First-principles data

When the aqueous half-reaction [CrCl2(H2O)4]⁺ + e⁻ ⇌ [CrCl2(H2O)3] + H2O is calculated with ωB97M-V/C-PCM//B3LYP-D4 with no outer waters and a literature proton hydration energy (remark: the same calculation in ωB97M-V/SMD missed its lab check), the standard reduction potential vs SHE is 0.38 V. We ran PBE0-D3(BJ)/SMD//B3LYP-D4 with no outer waters and a literature proton hydration energy on the aqueous half-reaction [MoOCl2(H2O)3] + e⁻ ⇌ [MoCl2(OH)2(H2O)2]⁻ (remark: the same calculation in ωB97M-V/SMD missed its lab check; the method's mean absolute error on like measurements is 0.38 V) and found that its standard reduction potential vs SHE is -0.41 V. We ran PBE0-D3(BJ)/SMD//B3LYP-D4 with 12 explicit outer waters on the reduction [Pt(OH)5(H2O)]⁻ + 2 H⁺ + 2 e⁻ → [Pt(OH)3(H2O)]⁻ + 2 H2O in aqueous solution (remark: the method's mean absolute error on like measurements is 0.19 V) and found that its standard reduction potential vs SHE is 0.84 V. We ran LC-ωPBE-D3(BJ)/SMD//B3LYP-D4 with no outer waters and a literature proton hydration energy on the aqueous half-reaction [VOF3(H2O)2] + e⁻ ⇌ [VOF3(H2O)]⁻ + H2O (remark: the same calculation in ωB97M-V/SMD missed its lab check; the method's mean absolute error on like measurements is 0.44 V) and found that its standard reduction potential vs SHE is 1.15 V. We ran ωB97M-V/SMD//B3LYP-D4 with no outer waters and a literature proton hydration energy on the aqueous half-reaction [Cu(C2O4)2(H2O)]²⁻ + e⁻ ⇌ [Cu(C2O4)2]³⁻ + H2O (ligand, in any protonation state: oxalate) (remark: this method missed its lab check; the method's mean absolute error on like measurements is 0.49 V) and found that its standard reduction potential vs SHE is -0.43 V. We ran LC-ωPBE-D3(BJ)/SMD//B3LYP-D4 with no outer waters and a literature proton hydration energy on the aqueous half-reaction [Ru(C4H4O6)(H2O)4]⁺ + e⁻ ⇌ [Ru(C4H4O6)(H2O)3] + H2O (ligand, in any protonation state: L-tartrate) (remark: the same calculation in ωB97M-V/SMD missed its lab check; the method's mean absolute error on like measurements is 0.44 V) and found that its standard reduction potential vs SHE is 0.10 V. When the aqueous half-reaction [CuO(H2O)4]⁺ + H2O + H⁺ + e⁻ ⇌ [Cu(OH)(H2O)5]⁺ is calculated with ωB97M-V/SMD//B3LYP-D4 with 12 explicit outer waters (remark: the method's mean absolute error on like measurements is 0.19 V), the standard reduction potential vs SHE is 2.51 V. When the aqueous half-reaction [Ru(OH)2(H2O)4]⁺ + H⁺ + e⁻ ⇌ [Ru(OH)(H2O)5]⁺ is calculated with PBE0-D3(BJ)/SMD//B3LYP-D4 with no outer waters (remark: the same calculation in ωB97M-V/SMD missed its lab check; the method's mean absolute error on like measurements is 0.38 V), the standard reduction potential vs SHE is -0.13 V.